Task: estimate the DFT (PBEsol) result for the point defect Ru_Bi in mullite-type Bi2Al4O9 (1 in 4).
Answer: calculated gap between the highest occupied and lowest unoccupied levels 0.000 eV

Q: What does DD-r2SCANH give for a neutral Si vacancy (8-fold site) in Ru4Ge3Si3 (C2) (40-atom cell) (remark: doubtful: the k-points may have missed a band edge, or a crossing of bands)?
A: The calculated gap between the highest occupied and lowest unoccupied levels is 0.222 eV.

Task: estimate the DFT (r2SCAN) result for Pb substituting for Al (next to 2 N) in Ga3Al2N2As3 (Cm) (1 in 8).
Answer: calculated gap between the highest occupied and lowest unoccupied levels 0.000 eV

Task: estimate the hybrid DFT (HSE06) result for CdSnAs2 (P-4m2).
Answer: calculated gap between the highest occupied and lowest unoccupied levels 0.000 eV

Q: What does hybrid DFT (HSE06) give for the point defect Se_O (site 2 of 3) in HgZn3O4 (Pmn2_1) (1 in 16)?
A: The calculated gap between the highest occupied and lowest unoccupied levels is 1.087 eV.

Task: estimate the SOGGA result for the point defect Sb_Te (next to 3 Cd and 1 Zn) in CdZn4Se2Te3 (Cm) (1 in 9) (remark: doubtful: the moment doesn't fit the electron count, so bands are partly filled on this k-mesh).
Answer: calculated gap between the highest occupied and lowest unoccupied levels 0.000 eV

Task: estimate the DFT (PBEsol) result for a neutral As-on-Ga antisite (next to 2 P and 2 Sb) in Ga4P2AsSb (P-4m2) (32-atom cell).
Answer: calculated gap between the highest occupied and lowest unoccupied levels 0.000 eV

Task: estimate the DFT (PBEsol) result for the point defect Rh_Mg in antifluorite Mg2Ge (Fm-3m) (3.12% Rh) (remark: doubtful: the moment doesn't fit the electron count, so bands are partly filled on this k-mesh).
Answer: calculated gap between the highest occupied and lowest unoccupied levels 0.000 eV

Q: What does DFT (r2SCAN) give for the point defect Ge_As (site 4 of 6) in Ga8PAs6Sb (Cm) (16.7% Ge)?
A: The calculated gap between the highest occupied and lowest unoccupied levels is 0.000 eV.

Task: estimate the optB88-vdW result for the point defect Pt_B in zinc blende BP (1 in 27).
Answer: calculated gap between the highest occupied and lowest unoccupied levels 0.000 eV

Q: What does vdW-DF-cx give for the point defect As_Sb^{0} (site 1 of 3) in In5Ga3As5Sb3 (Cm) (48-atom cell)?
A: The calculated gap between the highest occupied and lowest unoccupied levels is 0.000 eV.

Q: What does WC give for MgAgP (F-43m)?
A: The calculated gap between the highest occupied and lowest unoccupied levels is 0.000 eV.

Q: What does BEEF-vdW give for the point defect Ca_Sn in kesterite Cu2ZnSnS4 (1 in 4)?
A: The calculated gap between the highest occupied and lowest unoccupied levels is 0.000 eV.

Q: What does M05-2X give for the point defect Zn_Nb in wolframite-type ScNbO4 (P2/c) (1 in 4)?
A: The calculated gap between the highest occupied and lowest unoccupied levels is 3.301 eV, the total spin moment per cell is 3 μB and the largest on-site spin moment is 0.749 μB.

Q: What does hybrid DFT (HSE06) give for the point defect V_Te^{0} (site 3 of 8) in Hg10SSeTe8 (P1) (40-atom cell)?
A: The calculated gap between the highest occupied and lowest unoccupied levels is 0.128 eV.

Task: estimate the DFT (PBEsol) result for a neutral Ga vacancy (next to 4 As) in InGa2N2As (P3m1) (48-atom cell).
Answer: calculated gap between the highest occupied and lowest unoccupied levels 0.000 eV